formula  space group  functional  result
Pd₃USe₄  Pm-3n, no. 223  r2SCAN, quasi-harmonic to first order  mean linear thermal expansion at 300 K by r2SCAN 7.5 10⁻⁶/K; mean linear thermal expansion from 300 to 1000 K by r2SCAN 7.9 10⁻⁶/K; mean Grüneisen parameter at 300 K by r2SCAN 1.12; thermal pressure coefficient at 300 K by r2SCAN 2.08 MPa/K
Rb₄Zn₉Sb₁₄  P23, no. 195  DFT-HSE06  computed band gap 0.0 eV